Simulation summary

Q: What does DFT-LDA give for BaGeN2 (space group P4/nmm)?
A: The formation enthalpy is -0.55 eV/atom.

Task: estimate the PET-OMAD-S (machine-learned potential) result for InAlAsBi (space group Pmmn) (remark: doubtful: the cells may differ in a second way, such as a distortion that only some of them made, so their differences needn't come from the stated change).
Answer: formation enthalpy -0.02 eV/atom

Task: estimate the WC result for Ag4Sc (space group I4/m) (remark: doubtful: it includes the strain energy of another functional's geometry).
Answer: formation enthalpy -0.24 eV/atom

Q: What does N12 give for Pd9Ag2Au (space group P-3m1)?
A: The formation enthalpy is -0.05 eV/atom.

Task: estimate the GGA-PBEsol result for TiAl (space group Pnma).
Answer: formation enthalpy -0.39 eV/atom
Experimentally, TiAl (P4/mmm) has a formation enthalpy of -75 kJ/mol (298 K).

Q: What does DFT-LDA give for Sc2InAlN4 (space group Cmmm)?
A: The formation enthalpy is -1.68 eV/atom.

Task: estimate the SevenNet-0 (machine-learned potential) result for Al2Ga2PAsSb2 (space group Amm2).
Answer: formation enthalpy -0.29 eV/atom

Task: estimate the optB88-vdW result for CsNa5Bi2 (space group P3m1) (remark: doubtful: it includes the strain energy of another functional's geometry).
Answer: formation enthalpy -0.46 eV/atom

Q: What does DFT-LDA give for K2AlO2F (space group P-3m1) (remark: doubtful: it includes the strain energy of another functional's geometry)?
A: The formation enthalpy is -2.68 eV/atom.

Task: estimate the DFT-LDA result for Pb4SeTe3 (space group Cmmm).
Answer: formation enthalpy -0.39 eV/atom

Q: What does DFT-LDA give for BaSbO3 (space group P-1) (remark: doubtful: it includes the strain energy of another functional's geometry)?
A: The formation enthalpy is -2.44 eV/atom.

Task: estimate the r²SCAN result for InAl3P2As2 (space group Cmm2).
Answer: formation enthalpy -0.60 eV/atom

Task: estimate the MACE-MPA-0 (machine-learned potential) result for Sc2Co4BCSi2 (space group Amm2).
Answer: formation enthalpy -0.54 eV/atom

Q: What does r2SCAN+SOC give for Ta3Pb (space group P4/mmm)?
A: The formation enthalpy is 0.17 eV/atom.

Task: estimate the DFT-LDA result for ZnAsI (space group Cmcm).
Answer: formation enthalpy -0.49 eV/atom

Q: What does GGA-PBEsol give for BaPdZnAs2 (space group I-4m2)?
A: The formation enthalpy is -0.69 eV/atom.